Simulation summary

At the LAK on r2SCAN geometries level, an O atom (bonded to 2 In and 1 Zn; 3.30 Å from the defect) at an O vacancy holding one H (charge -1; as H on metal; the missing O was bonded to 3 In and 1 Ga; nearest metals Ga at 2.0 Å, In at 2.2 Å, In at 2.3 Å, In at 2.7 Å and In at 3.0 Å) in a-InGaZnO4 (low density, 5.53 g/cc) (remark: such values missed their lab check; a learned potential made the glass; metals trap two of the electrons, and in HSE06 such forms are almost never as stable as charge +1) shows a quadrupole coupling C_Q of ¹⁷O of 4.10 MHz.

According to r2SCAN+rVV10, the reaction Al-O + H2S → Al-SH + H-O of one molecule with one Al-O bond in amorphous Al2O3 (mean over 3 typical bonds) (remark: this method missed its lab check on reaction energies; a learned potential made the glass; the search is unsure in glasses with a metal; many such bonds gave no path; at some sites the attacked bond doesn't fully break; at some sites it includes a lasting rearrangement of the glass) has a reaction energy (from the free gas and the empty glass, negative if favourable) of 3.22 eV.

According to r2SCAN+rVV10, ethanol adsorbed on Si(100) (2×1) reconstructed surface with every dimer atom capped by one H (1.18 nm² cell) (remark: not checked against measurements) has a molecular adsorption energy (negative if bound) of -0.33 eV.

According to scalar-relativistic MP2, an isolated In⁰–Hg⁰ atom pair (lowest electronic state found, relative to the separate atoms) (remark: not checked against measurements) has an interaction energy (1.5 Å apart) of 39.88 eV, an interaction energy (1.6 Å apart) of 25.93 eV, an interaction energy (1.8 Å apart) of 10.85 eV, an interaction energy (2 Å apart) of 4.371 eV, an interaction energy (2.2 Å apart) of 1.569 eV and an interaction energy (2.4 Å apart) of 0.365 eV.

At the LAK on r2SCAN geometries level, a Zn atom (neighbours O at 1.94, 1.95 and 2.06 Å; nearest metal Zn at 2.85 Å; 1.8 Å from the defect) at an O vacancy (charge +1; the missing O was bonded to 1 In, 1 Ga and 2 Zn; nearest metals Ga at 1.7 Å, Zn at 1.8 Å, Zn at 2.0 Å, In at 2.6 Å and Zn at 3.3 Å) in In-Ga-Zn oxide (amorphous, 5:1:6 metal atomic ratio) (remark: a learned potential made the glass; this form is never the stable one in HSE06) shows a net s spin on the atom (in its PAW sphere) of 0.024 electrons, a net p spin on the atom (in its PAW sphere) of 0.036 electrons and a net d spin on the atom (in its PAW sphere) of 0.011 electrons.

According to hybrid DFT (HSE06), Hg at the Si position in alpha-quartz SiO2 in P3221 (net spin 1 μB at charge -1 and 0 μB at charge -2, in a metastable form at charge -2) has a transition level above valence band (-1/-2) of 3.95 eV and a transition level below conduction band (-1/-2) of 3.87 eV.

At the DFT (r2SCAN) level, an O atom (bonded to 2 Ga and 1 Zn; 3.51 Å from the defect) at interstitial H (charge -1; as a hydroxyl; nearest metals Ga at 2.4 Å, Ga at 2.4 Å, Ga at 2.4 Å, Ga at 2.5 Å and Ga at 2.8 Å) in In-Ga-Zn oxide (amorphous, 1:4:1 metal atomic ratio) (remark: not checked against measurements; a learned potential made the glass; it may ionize in a larger cell; metals trap two of the electrons, and in HSE06 such forms are almost never as stable as charge +1; without the cell's charged background, about 0.2 eV higher per unit of positive charge; with the core hole its sign may differ) shows an initial-state O 1s binding-energy shift (relative to its element's mean in the defect-free film) of -0.24 eV and an initial-state O 1s binding-energy shift (relative to the same atom without the defect) of 0.11 eV.

According to ωB97M-V/SMD//B3LYP-D4, the aqueous oxidation of the Si-Si bond of Si(OSiH3)(SiH3)(OH)-SiH3 (a cluster model of silicon with oxygen) by H2O2 (3 further explicit waters, etchant at 1 mol/L, multistep oxidation) (remark: this method missed its lab check) has an electronic energy of the reactant complex relative to the separated reactants of -37.9 kJ/mol, an electronic energy of the first transition state relative to the separated reactants (Si-O forms and 3 H transfers) of 23.8 kJ/mol, an electronic energy of the intermediate relative to the separated reactants (adduct) of 5.3 kJ/mol, an electronic energy of the second transition state relative to the separated reactants (Si-O forms, Si-Si breaks, O-O breaks and 3 H transfers) of 35.0 kJ/mol and an electronic energy of the product complex relative to the separated reactants of -591.7 kJ/mol.